Simulation summary

[In(H2O)6]³⁺(aq) + C2H4NO2⁻(aq) ⇌ [In(C2H4NO2)(H2O)4]²⁺(aq) + 2 H2O, ligand, in any protonation state: acetohydroxamate; PBE0-D3(BJ)/SMD//B3LYP-D4 with no outer waters (remark: the same calculation in ωB97M-V/SMD missed its lab check; the method's mean absolute error on like measurements is 8.8 log units); log10 of the stability constant at 25 °C: 23.2
amorphous SiO2 with a surface OH density of 4.1 nm⁻², Ga atom (bonded to 3 O of the surface) of the adsorbed product of the step O-H* + (O)2GaEt* → (O)3Ga* + C2H6 (earlier: GaEt3 binds at O-H and loses Et as C2H6, then the grafted group loses Et as C2H6 to another O-H), θ = 0.69 nm⁻²; r2SCAN on r2SCAN+rVV10 geometries (remark: one small patch, and a learned potential made the glass; the surface is metastable, as it has a lower form; the product may have lower forms); ground-state QTAIM charge of Ga: 1.90 e; Bader charge of Ga with the core hole (hole charge included): 2.29 e; ΔN_Bader of the adsorbate (core-hole state minus ground state, overestimates charge transfer): 0.61
gas-phase dissociation ZrCl3(SMe)⁺ → ZrCl3 + SMe⁺; ωB97M-V//ωB97X-D3(BJ) (remark: not checked against measurements); dissociation energy (T = 0 K): 3.50 eV
Ag cluster with 2 atoms on Ta(110), lowest-energy isomer identified, without surface reaction; RPBE (remark: the same calculation in r2SCAN+rVV10 missed its lab check); E_b = [n E_adatom/slab − E_cluster/slab − (n − 1) E_slab]/n: -0.03 eV; E_(N−1) + E_1 − E_N (adsorbed clusters and isolated adatom): -0.06 eV; energy per atom relative to the bulk metal: -0.54 eV; per-atom atomization energy of the supported cluster, to free atoms and the bare surface: 2.56 eV